| Formula | System | Functional | Remark | Result |
|---|---|---|---|---|
| amorphous InGaZnO4 | O atom (bonded to 2 In, 1 Ga and 1 Zn; 2.91 Å from the defect) at an O vacancy (charge 0; the missing O was bonded to 1 In and 3 Zn; nearest metals Zn at 1.7 Å, Zn at 1.9 Å, In at 2.0 Å, Zn at 2.5 Å and Ga at 3.5 Å) | DFT (r2SCAN) | such values missed their lab check; a learned potential made the glass; it may ionize in a larger cell | quadrupole coupling C_Q of ¹⁷O -3.54 MHz; field-gradient asymmetry η 0.80 |
| amorphous mixed oxide of indium, gallium and zinc in the atomic proportions 1:2:1 | O atom (bonded to 1 In, 2 Ga and 1 Zn; 2.49 Å from the defect) at an O vacancy (charge 0; the missing O was bonded to 1 Ga and 3 Zn; nearest metals Zn at 1.5 Å, Zn at 1.6 Å, Zn at 1.6 Å, Ga at 2.7 Å and In at 3.5 Å) | HSE06 on r2SCAN geometries | such values missed their lab check; a learned potential made the glass; the sign means little, as η is near 1 | quadrupole coupling C_Q of ¹⁷O -2.71 MHz |